Calculated properties

Formula & System & Method & Remark & Integral reaction energy at this coverage, averaged from zero coverage [eV] \\
\hline
hydroxylated monoclinic ZrO$_2$(001) with 7.5×10¹⁴ bridging OH/cm², after adsorbing 0.9×10¹⁴ HF/cm² & reaction HF(g) → HF(surface, split or whole), surface unit cell of 1.07 nm² & RPBE//r²SCAN+rVV10 & not checked against measurements & -0.85 \\